ordered Sn0.5Si0.25Ge0.25O2 in Immm, No. 71 | DFT-LDA (remark: doubtful: it includes the strain energy of another functional's geometry) | mixing enthalpy with respect to Cmmm SnGeO4 and Cmmm SnSiO4 3.158 meV/atom